Computed values

Within r2SCAN ΔSCF on r2SCAN+rVV10 geometries, a C atom (in C4H10Ga; bonded to 2 H, C and Ga; C-C 1.53 Å, C-Ga 1.98 Å) of reacted GaEt3 (split into C4H10Ga (on O) and C2H5 (on Ga)) on beta-Ga₂O₃ (010) (clean surface) (θ = 0.73 nm⁻²) (remark: its lab check passed, but had no case like this; the surface is metastable, as it has a lower form; other products may be lower) is found to have a C 1s core ionization energy (relative to the vacuum level of the surface with no adsorbate, calibrated using one experimental peak) of 290.18 eV.
Within PBEsol ΔSCF on r2SCAN+rVV10 geometries, a C atom (bonded to 2 H, C and Zn; C-C 1.53 Å, C-Zn 1.99 Å) of intact adsorbed ZnEt2 on beta-Si₃N₄ (101̄0) (clean surface) (θ = 0.76 nm⁻²) (remark: its lab check passed, but had no case like this; at best metastable, as a reacted form is lower) is found to have a C 1s core ionization energy (relative to the vacuum level of the surface with no adsorbate, calibrated using one experimental peak) of 288.02 eV.
A C atom (in CO; bonded to O, and to 3 Ni of the surface) of the adsorbed product of the step CoCp(CO)2 → Co(C5H5)(CO)* + CO* on adsorbate-free Ni (111) facet (θ = 1.20 nm⁻²) was studied in r2SCAN ΔSCF on r2SCAN+rVV10 geometries (remark: its lab check passed, but had no case like this; the product may have lower forms), where its BE(C 1s) relative to the Fermi edge with single-line experimental calibration equals 285.27 eV.
A C atom (in C4H10Al; bonded to 2 H, C and Al; one of 2 alike) of the adsorbed product of the step O-H* + AlEt3 → O-AlEt2* + C2H6 on non-crystalline Ta₂O₅ carrying 4.7 OH per nm² of surface (θ = 0.79 nm⁻²) was studied in r2SCAN ΔSCF on r2SCAN+rVV10 geometries (remark: its lab check passed, but had no case like this; one small patch, and a learned potential made the glass; the surface is metastable, as it has a lower form; the product may have lower forms), where its C 1s core ionization energy (relative to the vacuum level of the surface with no adsorbate, calibrated using one experimental peak) equals 287.46 eV.
A C atom (in C2H5; bonded to 2 H and C, and to Al of the surface; one of 2 alike) of the adsorbed product of the step ZnEt* → Zn* + Et* (earlier: ZnEt2 dissociates at its bond to Et) on adsorbate-free Al (111) facet (θ = 0.91 nm⁻²) was studied in PBEsol ΔSCF on r2SCAN+rVV10 geometries (remark: its lab check passed, but had no case like this; the product may have lower forms), where its BE(C 1s) relative to the Fermi edge with single-line experimental calibration equals 283.40 eV.
Within r2SCAN ΔSCF on r2SCAN+rVV10 geometries, a C atom (in C2H6Al; bonded to 3 H and Al; C-Al 1.95 Å) of the adsorbed product of the step AlMe3 → AlMe2* + Me* on bare InP(110) surface (θ = 0.68 nm⁻²) (remark: its lab check passed, but had no case like this; the product may have lower forms) is found to have a C 1s core ionization energy (relative to the vacuum level of the surface with no adsorbate, calibrated using one experimental peak) of 288.27 eV.
A C atom (bonded to N and 3 C; one of 2 alike) of intact adsorbed Mo(NtBu)2(NMe2)2 on adsorbate-free Mo (110) facet (θ = 0.65 nm⁻²) was studied in r2SCAN ΔSCF on r2SCAN+rVV10 geometries (remark: its lab check passed, but had no case like this; at best metastable, as a reacted form is lower), where its BE(C 1s) relative to the Fermi edge with single-line experimental calibration equals 286.06 eV.
A C atom (in C2H6O2Sb; bonded to 3 H and C) of the adsorbed product of the step O-Sb(OEt)2* + H2O → O-Sb(OH)(OEt)* + EtOH (earlier: Sb(OEt)3 binds at O-H and loses OEt as EtOH) on α-cristobalite SiO2(101) with 4.9 single silanols per nm² (coverage 0.61 per nm²) was studied in r2SCAN ΔSCF on r2SCAN+rVV10 geometries (remark: its lab check passed, but had no case like this; the product may have lower forms; less sure, as electrons probably drifted into a level that the hole pulls down), where its C 1s core ionization energy (relative to the vacuum level of the surface with no adsorbate, calibrated using one experimental peak) equals 290.57 eV.
A C atom (in a molecule with no bond to the surface; bonded to 3 H and N; one of 6 alike) of intact adsorbed HfCp(NMe2)3 on 1 ML H(fcc)/Ru(0001) (θ = 0.99 nm⁻²) was studied in RPBE ΔSCF on r2SCAN+rVV10 geometries (remark: its lab check passed, but had no case like this; at best metastable, as a reacted form is lower), where its BE(C 1s) relative to the Fermi edge with single-line experimental calibration equals 284.87 eV.
Within RPBE ΔSCF on r2SCAN+rVV10 geometries, a C atom (in C2H6ClSi; bonded to 3 H and Si; one of 2 alike) of reacted SiMe2Cl2 (split into C2H6ClSi (on Ir and O) and Cl (on Ir)) on Ir(111), with a quarter layer of O in fcc hollows (2×2) (coverage 0.98 per nm²) (remark: its lab check passed, but had no case like this; other products may be lower) is found to have a BE(C 1s) relative to the Fermi edge with single-line experimental calibration of 283.73 eV.
Within PBEsol ΔSCF on r2SCAN+rVV10 geometries, a C atom (bonded to H, 2 C and O) of intact adsorbed iPrOH on clean Si₀.₅Ge₀.₅(100)-p(2×2) with buckled dimers (θ = 0.82 nm⁻²) (remark: one random arrangement of the alloy; less sure, as electrons probably drifted into a level that the hole pulls down) is found to have a C 1s core ionization energy (relative to the vacuum level of the surface with no adsorbate, calibrated using one experimental peak) of 292.02 eV.
A C atom (bonded to 3 H and C; one of 2 alike) of intact adsorbed AlMe2(OiPr) on Si(100)-(2×1), with one F on each dimer atom (coverage 0.85 per nm²) was studied in r2SCAN ΔSCF on r2SCAN+rVV10 geometries (remark: its lab check passed, but had no case like this; at best metastable, as a reacted form is lower), where its C 1s core ionization energy (relative to the vacuum level of the surface with no adsorbate, calibrated using one experimental peak) equals 290.84 eV.